DFT results

| formula | case | theory | remark | result |
|---|---|---|---|---|
| Si monomer on Pd(100) | - | GGA-PBEsol | - | distance to the nearest Pd atom (at the easiest hop's saddle) 2.19 Å; height above the clean surface's outermost atom (at the easiest hop's saddle) 1.64 Å; Bader charge (at the easiest hop's saddle) 0.99 e; magnitude of its Hirshfeld spin moment (at the easiest hop's saddle) 0.00 μB |
| w-aluminum nitride | Pd dopant on an Al site (Pd_Al), charge +2, spin 1/2, about Cs symmetry, nucleus: N with 3 Al at 1.96 Å and 1 Pd at 2.00 Å, 2.0 Å from the atom with the most spin | HSE06 hybrid DFT | - | isotropic ¹⁴N hyperfine coupling a 1.10 MHz; axial ¹⁴N hyperfine coupling b (A∥ = a + 2b) 2.23 MHz; quadrupole coupling eQVzz/h of ¹⁴N 5.50 MHz; field-gradient asymmetry η 0.06; net spin on the atom (in its Voronoi cell) 0.002 electrons; net p spin on the atom (in its PAW sphere) 0.001 electrons |
| the transition state of the gas-phase protolysis PtCl2(CO)2 + (CH3)2NNH2 → Pt(CH3N(CH3)NH)Cl(CO)2 + HCl | singlet path | ωB97X-D3(BJ) | - | H-Cl distance (forming bond) 1.36 Å; H-Cl Mayer bond order (forming bond) 0.80 |
| CH3CH2I adsorbed on Ru(0001) precovered with 1.9 chd per nm² | 1.59 nm² cell, chd: 1,3-cyclohexadiene | rev-vdW-DF2 | - | shortest bond from adsorbate I to surface Ru 2.70 Å; longest C-H bond length within the adsorbate 1.11 Å; C-C bond length within the adsorbate 1.50 Å; C-I bond length within the adsorbate 2.31 Å |
| atomic Si adsorbed on Si-terminated Mo3Si(110) precovered with 5.9 O per nm² | 1.35 nm² cell | RPBE//rev-vdW-DF2 | the same calculation in rev-vdW-DF2 missed its lab check on clean surfaces | formation energy (against SiH4(g) and H2(g)) 0.00 eV; change in adsorption energy from the clean surface (positive if weaker) 0.29 eV |
| amorphous In-Ga oxide (In:Ga = 1:1) | Ga atom (with a share of the trapped electrons; neighbours O at 1.91, 1.92, 2.04 and 2.08 Å; nearest metal Ga at 3.00 Å; 1.52 Å from the defect) at an O vacancy (charge 0; the missing O was bonded to 3 In and 1 Ga; nearest metals Ga at 1.5 Å, In at 2.0 Å, In at 2.4 Å, In at 2.5 Å and Ga at 3.5 Å) | HSE06 ΔSCF on r2SCAN geometries | not checked against measurements; a learned potential made the glass | core-level Ga 2p binding-energy shift (relative to its element's mean in the defect-free film) -0.59 eV |
| amorphous ternary oxide containing indium and gallium in a mole ratio of 1 to 2 | O atom (neighbours Ga at 1.84 Å (which has 4 O), In at 2.10 Å (6 O), In at 2.16 Å (5 O); 2.51 Å from the defect) at interstitial H (charge -1; as H on metal; nearest metals In at 1.8 Å, In at 1.9 Å, Ga at 2.6 Å, Ga at 3.0 Å and Ga at 3.1 Å) | HSE06 ΔSCF on r2SCAN geometries | not checked against measurements; a learned potential made the glass; usually not the lowest form at this charge; includes a lasting rearrangement of the glass; without the cell's charged background, about 0.2 eV higher per unit of positive charge | core-level O 1s binding-energy shift (relative to its element's mean in the defect-free film) -0.33 eV |
| cleavage of the Cd–S bond by HF in water for the Cd(OH)(H2O)2-SH cluster model of CdS | 3 further explicit waters, etchant at 1 mol/L, an alternative to the lowest path found, direct path with no adduct | LC-ωPBE-D3(BJ)/SMD//B3LYP-D4 | this method missed its lab check; the metal has fewer neighbors than in many solids, so may react far more easily than its film; the metal may hold too few waters; ωB97M-V's barriers on metals are below measured ones | Gibbs energy barrier at 25 °C (largest rise from the reactants or any minimum reached first) 70.3 kJ/mol |
| β-Ga2O3 (space group C2/m) doped with 1.6×10²¹ cm⁻³ Te (4.17% substitution on the Ga sublattice) | periodic array of neutral dopants, site beside 6 O, at the undoped r2SCAN lattice, site symmetry m | r2SCAN meta-GGA | not checked against measurements; another form is close in energy, and other methods may prefer it | mean nearest-neighbor distance of Te 2.260 Å; shortest nearest-neighbor distance of Te 2.107 Å; longest nearest-neighbor distance of Te 2.514 Å; displacement of Te from the lattice site 0.37 Å; magnetic moment per dopant 1 μB; mean nearest-neighbor distance of the replaced atom in the undoped host 1.998 Å |
| α-Al2O3 (0001) (hydroxylated, bridging OH: 15.3 nm⁻²) | Pt atom (in a molecule with no bond to the surface; bonded to 8 C) of intact adsorbed Pt(MeCp)Me3, coverage 0.73 per nm² | r2SCAN ΔSCF on r2SCAN+rVV10 geometries | not checked against measurements; less sure for a transition metal in a compound | core-level Pt 4f7/2 binding-energy shift (relative to Pt bonded to 8 C in gaseous Pt(MeCp)Me3) -0.72 eV; initial-state part of the Pt 4f7/2 shift (relative to Pt bonded to 8 C in gaseous Pt(MeCp)Me3) 0.00 eV; final-state (screening) part of the Pt 4f7/2 shift (relative to Pt bonded to 8 C in gaseous Pt(MeCp)Me3) -0.72 eV |
| amorphous Ga-Zn oxide (Ga:Zn = 1:2) | H on metal at an O vacancy holding one H (charge -1; with two electrons trapped on metals) | r2SCAN meta-GGA | such values missed their lab check, which had only other elements; a learned potential made the glass; some sites may ionize in a larger cell; some sites include a lasting rearrangement of the glass; most sites are probably less stable than at charge +1 | size of the quadrupole coupling C_Q of ²H (mean over 23 sites) 0.067 MHz; size of the quadrupole coupling C_Q of ²H (lowest of 23 sites) 0.028 MHz; size of the quadrupole coupling C_Q of ²H (highest of 23 sites) 0.089 MHz; scatter (1σ) of the size of the quadrupole coupling C_Q of ²H (over 23 sites) 0.014 MHz; size of the quadrupole coupling C_Q of ²H (mean over the 5 sites where it's bonded to 1 Ga) 0.077 MHz; size of the quadrupole coupling C_Q of ²H (mean over the 5 sites where it's bonded to 1 Ga and 1 Zn) 0.078 MHz |
| amorphous In-Ga-Zn oxide (In:Ga:Zn = 5:1:3) | hydroxyl's O at interstitial H (charge +1) | r2SCAN with a full core hole | such values missed their lab check; a learned potential made the glass; some sites aren't minima in HSE06; some sites include a lasting rearrangement of the glass | shift of the centroid of the O K-edge absorption (relative to the same atom without the defect, mean over 25 sites) 1.03 eV; shift of the centroid of the O K-edge absorption (relative to the same atom without the defect, lowest of 25 sites) 0.31 eV; shift of the centroid of the O K-edge absorption (relative to the same atom without the defect, highest of 25 sites) 1.46 eV; scatter (1σ) of the shift of the centroid of the O K-edge absorption (over 25 sites) 0.25 eV; shift of the centroid of the O K-edge absorption (relative to the same atom without the defect, mean over the 8 sites where it's bonded to 2 In and 1 Zn) 0.81 eV; shift of the centroid of the O K-edge absorption (relative to the same atom without the defect, mean over the 7 sites where it's bonded to 3 In) 1.17 eV |